formula, symmetry, system, theory, remark, result
NiPdSi4, R-3m, -, PET-OMat-S (machine-learned potential), doubtful: it relaxed to a cell whose proportions differ from the given one's by over 8%, modulus of rigidity (Hill average) 32.08 GPa; polycrystalline Young's modulus (Hill) 89.03 GPa; elastic stiffness coefficient c11 184.7 GPa; elastic stiffness coefficient c12 113.5 GPa; elastic stiffness coefficient c13 104.1 GPa; elastic stiffness coefficient c33 178.1 GPa
CaSrHf2O6, P4/mmm, at 3 GPa, DFT (PBE), -, elastic stiffness coefficient c33 375.9 GPa; elastic stiffness coefficient c44 67.90 GPa